Computed values

HfZrO4 (Pc), Al on Hf's site next to W on Hf's site, polar orthorhombic phase, Hf and Zr in alternate (001) planes, charge -2, spin 3/2, about C1 symmetry, nucleus: W with 6 O at 2.07 to 2.17 Å, part of the defect and with the most spin by DD-PBE0 on HSE06 geometries (remark: transition-metal guests' couplings missed their lab check; much of the isotropic part may be the PAW potential's error; the PAW potential made test molecules' isotropic parts too large; the orbital term is left out, and may be large; the isotropic part lacks core polarization) -> A_iso(¹⁸³W) -153 MHz